Computed values

Ir4Mg3Nb (space group I41/amd) / HISS / mean density of states in a window of roughly ±0.4 eV centred on E_F 0.232 states/eV per atom
As2HfPb2Zr3 (space group P3m1) / optB86b-vdW / atomic volume 23 Å^3/atom
corundum-type gallium(III) oxide, under +2.25% shear between [11-20] and [1-100] / GFN1-xTB (tight binding) / energy difference ΔE with respect to the unstrained lattice 0.792 meV per atom / σ_shear 1.096 GPa
Al4Co5 (space group I4/mmm) / DFT (PBEsol) / atomic volume 12 Å^3/atom
CoNi4Ag3 (space group P4mm) / WC / magnetic moment per atom 0.5 μB per atom
C2H6Cl5SeTa (space group Cmc21) / r²SCAN+rVV10 / calculated smallest valence-to-conduction band gap at the same k-point 2.509 eV
Ag5Al6 (space group Immm), under 1.5 GPa pressure / PET-OMat-S (machine-learned potential) (remark: doubtful: it relaxed to a cell whose proportions differ from the given one's by over 8%) / atomic volume 17 Å^3/atom
Ir8Ru (space group I4/mmm) / vdW-DF3-opt2 / mean density of states in a window of roughly ±0.2 eV centred on E_F 0.854 states/eV per atom